Relaxed structures from a DFT study of interstitial H in amorphous In-Ga-Zn oxide (In:Ga:Zn = 2:1:1)

They can include metastable forms and reference structures, such as a clean host or a free molecule. Learned potentials proposed many of the starting structures, and made any amorphous part.

A periodic cell (Ga18HIn36O99Zn18, charge +1), relaxed in r2SCAN:
172
Lattice="12.9428 0 0 0 12.9428 0 0 0 12.9428" pbc="T T T"
O 8.691 11.635 0.021
O 9.167 4 0.125
O 1.829 2.692 0.183
O 6.942 8.973 0.173
O 2.433 12.539 0.429
In 12.363 9.298 0.518
O 10.08 0.957 0.632
O 9.945 8.682 0.672
In 3.609 1.39 0.832
Zn 7.026 7.188 0.836
O 12.227 2.971 0.868
In 1.414 6.352 0.894
Zn 8.489 9.947 0.947
Zn 5.464 10.12 0.904
In 4.988 4.964 1.092
O 3.63 9.511 1.291
O 11.166 11.242 1.299
O 6.043 11.834 1.469
Zn 2.604 11.206 1.795
Ga 0.886 2.915 1.919
Ga 8.756 4.578 1.884
Zn 9.392 12.362 1.925
O 10.744 5.205 2.034
O 12.433 7.731 1.957
O 0.814 10.324 2.022
In 7.087 2.079 2.055
O 5.517 6.883 2.053
In 10.821 2.089 2.174
O 6.769 4.231 2.202
O 8.309 6.413 2.185
In 10.302 7.274 2.214
O 0.969 4.757 2.261
O 5.068 1.765 2.386
Ga 12.368 11.552 2.637
O 2.373 2.043 2.699
O 3.736 4.752 2.742
O 9.012 2.953 2.778
O 2.264 7.094 2.793
O 8.447 10.638 2.831
O 7.833 0.322 2.934
In 4.138 8.173 3
O 0.343 0.09 3.129
Ga 6.788 11.613 3.119
Zn 12.115 4.692 3.339
In 0.936 8.682 3.265
O 10.584 0.349 3.403
O 5.483 9.825 3.423
O 3.113 12.116 3.428
O 12.415 2.751 3.46
Ga 2.128 5.344 3.596
In 6.493 5.849 3.673
Ga 2.028 0.579 3.786
In 4.232 3.06 3.798
O 11.695 10.494 3.969
O 10.152 7.8 4.253
In 9.66 10.07 4.503
O 0.137 5.743 4.628
O 2.825 9.22 4.591
In 8.892 0.9 4.659
O 5.072 7.163 4.698
In 12.162 0.978 4.806
In 4.165 10.953 4.833
O 6.08 12.069 4.799
Zn 6.209 8.73 4.932
O 5.485 4.42 5.025
O 2.643 4.431 5.093
O 0.261 8.588 5.143
O 7.289 2.208 5.216
Zn 11.743 7.295 5.175
O 7.899 5.583 5.292
O 1.31 1.352 5.377
O 4.083 1.778 5.42
O 7.97 9.167 5.445
Zn 5.815 0.941 5.524
Zn 8.781 7.344 5.645
O 8.867 11.91 5.626
Ga 12.502 10.339 5.736
O 10.449 1.693 5.799
Ga 7.087 3.925 5.857
O 12.627 12.185 6.05
In 4.142 5.786 6.174
Ga 2.101 8.637 6.272
Ga 0.628 5.682 6.439
O 2.18 6.761 6.446
O 10.846 9.803 6.382
O 5.426 9.877 6.375
O 3.114 11.901 6.381
In 2.485 2.791 6.471
In 7.171 11.026 6.629
Zn 1.398 12.697 6.649
O 12.067 6.695 7.003
O 0.84 9.794 7.139
Zn 10.198 11.439 7.087
O 5.93 12.881 7.389
O 0.897 4.178 7.51
O 5.365 6.907 7.519
Ga 9.995 1.613 7.567
O 3.678 4.204 7.626
O 8.822 7.526 7.601
O 6.869 4.212 7.69
Ga 4.072 12.735 7.7
Ga 5.04 8.745 7.847
O 3.23 8.945 7.804
O 2.681 1.149 7.923
Zn 12.523 8.369 7.903
O 8.191 1.704 8.046
In 7.274 6.252 8.134
O 10.44 3.229 8.248
O 8.63 10.726 8.226
O 10.441 12.905 8.207
Zn 5.191 3.597 8.646
Zn 2.269 4.843 8.84
Zn 10.576 6.457 8.764
Ga 9.069 9.009 8.75
Ga 6.816 0.812 8.855
Zn 8.568 3.54 8.865
O 6.422 9.209 8.923
O 12.923 1.659 8.95
O 10.869 8.542 9.023
In 2.083 10.281 8.982
O 3.864 11.555 9.049
In 12.213 3.703 9.164
O 8.965 5.441 9.322
O 5.416 1.842 9.435
O 0.365 11.489 9.356
Ga 1.75 1.509 9.48
O 12.196 5.731 9.578
O 0.773 8.571 9.567
In 11.864 0.034 9.713
Zn 9.035 12.122 9.792
O 6.752 6.615 10.168
O 1.584 3.216 10.285
H 7.403 7.345 10.313
In 12.18 9.873 10.293
O 7.254 12.683 10.286
O 2.457 5.924 10.361
O 4.746 4.295 10.466
O 10.594 11.169 10.54
O 8.56 8.633 10.605
O 7.779 3.245 10.711
O 2.258 0.438 10.829
O 10.04 0.698 10.786
In 0.515 6.868 10.816
In 6.446 9.35 10.966
In 4.044 12.199 10.992
In 4.724 6.275 11.083
O 11.359 3.332 11.192
O 4.586 8.285 11.215
O 2.495 10.696 11.188
In 5.842 2.546 11.443
In 8.125 5.22 11.372
O 11.726 8.275 11.654
O 12.666 0.354 11.774
In 2.816 4.108 11.757
Ga 9.906 8.072 11.802
O 5.501 10.935 11.878
Ga 1.256 12.113 11.916
In 9.243 2.156 11.971
In 0.104 2.362 11.958
O 9.76 6.291 12.095
O 12.879 10.789 12.139
O 4.931 0.7 12.165
In 3.016 9.038 12.274
O 0.224 5.432 12.396
In 10.774 12.229 12.396
In 6.84 12.55 12.52
O 6.39 5.737 12.565
O 1.278 8.057 12.637
In 11.202 4.812 12.764
O 7.315 1.681 12.918
O 4.465 3.233 12.915
O 3.347 5.843 12.911

A periodic cell (Ga18HIn36O99Zn18, charge +1), relaxed in HSE06:
172
Lattice="12.9428 0 0 0 12.9428 0 0 0 12.9428" pbc="T T T"
O 8.684 11.652 0.033
O 9.184 3.995 0.113
O 1.826 2.698 0.152
O 6.932 8.978 0.191
O 2.445 12.538 0.422
In 12.374 9.289 0.52
O 10.077 0.966 0.643
O 9.904 8.655 0.686
In 3.614 1.391 0.816
Zn 7.012 7.186 0.846
O 12.23 2.956 0.862
In 1.451 6.324 0.872
Zn 5.46 10.126 0.924
Zn 8.486 9.961 0.954
In 4.993 4.943 1.087
O 3.627 9.508 1.29
O 11.173 11.242 1.286
O 6.055 11.838 1.474
Zn 2.595 11.206 1.795
Ga 0.887 2.918 1.898
Ga 8.765 4.586 1.867
Zn 9.392 12.38 1.937
In 7.087 2.088 2.047
O 10.749 5.219 2.019
O 12.407 7.767 1.975
O 0.811 10.315 2.041
O 5.504 6.862 2.057
In 10.817 2.104 2.174
O 6.767 4.229 2.188
O 0.979 4.754 2.247
O 8.311 6.404 2.182
In 10.297 7.275 2.228
O 5.068 1.786 2.365
Ga 12.364 11.534 2.635
O 2.365 2.031 2.66
O 3.731 4.73 2.725
O 9.011 2.968 2.755
O 2.27 7.086 2.775
O 8.45 10.667 2.844
O 7.827 0.354 2.952
In 4.142 8.162 3.002
O 0.321 0.085 3.118
Ga 6.803 11.648 3.121
Zn 12.125 4.693 3.329
In 0.949 8.661 3.253
O 10.567 0.385 3.409
O 12.41 2.752 3.448
O 5.458 9.816 3.422
O 3.092 12.115 3.432
Ga 2.131 5.339 3.585
In 6.491 5.837 3.663
Ga 2.005 0.582 3.751
In 4.239 3.06 3.787
O 11.657 10.531 3.982
O 10.154 7.799 4.259
In 9.653 10.076 4.514
O 0.152 5.748 4.615
O 2.835 9.211 4.592
In 8.896 0.906 4.676
O 5.084 7.153 4.687
In 12.162 0.976 4.794
In 4.163 10.951 4.814
O 6.071 12.067 4.793
Zn 6.194 8.741 4.934
O 5.49 4.422 5.01
O 2.654 4.443 5.085
O 0.262 8.626 5.117
O 7.306 2.21 5.241
Zn 11.763 7.313 5.17
O 1.319 1.372 5.344
O 7.897 5.581 5.264
O 4.098 1.808 5.413
O 7.967 9.174 5.428
Zn 5.819 0.945 5.53
Zn 8.774 7.347 5.647
O 8.848 11.918 5.637
Ga 12.498 10.355 5.734
O 10.462 1.663 5.817
Ga 7.089 3.937 5.846
O 12.665 12.194 6.023
In 4.147 5.792 6.164
Ga 2.103 8.646 6.272
Ga 0.643 5.69 6.428
O 2.191 6.772 6.428
O 10.849 9.823 6.386
O 5.434 9.882 6.388
O 3.141 11.907 6.361
In 2.498 2.802 6.454
In 7.17 11.023 6.62
Zn 1.433 12.721 6.604
O 12.094 6.705 6.989
O 0.833 9.783 7.141
Zn 10.165 11.436 7.107
O 5.927 12.883 7.399
O 0.906 4.18 7.491
O 5.366 6.914 7.503
Ga 10.008 1.605 7.583
O 3.686 4.21 7.609
O 8.772 7.538 7.606
O 6.876 4.226 7.678
Ga 4.073 12.723 7.698
O 3.225 8.958 7.81
O 2.677 1.149 7.904
Zn 12.507 8.372 7.911
Ga 5.034 8.747 7.853
O 8.207 1.7 8.064
In 7.258 6.253 8.145
O 8.606 10.713 8.233
O 10.452 12.9 8.23
O 10.454 3.222 8.254
Zn 5.196 3.611 8.641
Zn 2.276 4.818 8.843
Zn 10.574 6.454 8.818
Ga 9.043 8.998 8.768
Ga 6.819 0.816 8.856
Zn 8.576 3.54 8.868
O 12.923 1.656 8.998
O 10.845 8.533 9.034
O 6.384 9.193 8.967
In 2.062 10.271 8.99
O 3.827 11.569 9.054
In 12.221 3.7 9.162
O 8.952 5.442 9.323
O 5.434 1.859 9.432
O 0.348 11.463 9.377
Ga 1.762 1.499 9.472
O 12.216 5.724 9.567
O 0.75 8.568 9.585
In 11.873 0.022 9.732
Zn 9.045 12.134 9.808
O 6.744 6.604 10.172
O 1.639 3.207 10.254
H 7.381 7.34 10.311
In 12.169 9.866 10.318
O 7.269 12.708 10.294
O 2.453 5.914 10.366
O 4.752 4.302 10.466
O 8.543 8.624 10.623
O 10.605 11.183 10.567
O 7.78 3.247 10.727
O 2.25 0.417 10.819
O 10.056 0.714 10.813
In 0.526 6.856 10.811
In 6.426 9.332 10.996
In 4.036 12.184 10.996
In 4.725 6.264 11.102
O 11.414 3.348 11.185
O 2.507 10.68 11.189
O 4.584 8.26 11.272
In 5.844 2.535 11.433
In 8.122 5.217 11.369
In 2.837 4.085 11.734
O 11.706 8.289 11.675
O 12.668 0.338 11.79
Ga 9.891 8.064 11.821
O 5.506 10.94 11.874
Ga 1.26 12.102 11.917
In 9.216 2.142 11.991
In 0.103 2.339 11.956
O 4.926 0.693 12.148
O 9.766 6.274 12.061
O 12.911 10.763 12.149
In 3.008 9.038 12.286
O 0.203 5.467 12.406
In 10.763 12.245 12.411
In 6.832 12.544 12.519
O 6.395 5.731 12.566
O 1.291 8.037 12.647
In 11.206 4.81 12.751
O 7.302 1.672 12.92
O 4.474 3.221 12.896
O 3.356 5.801 12.903
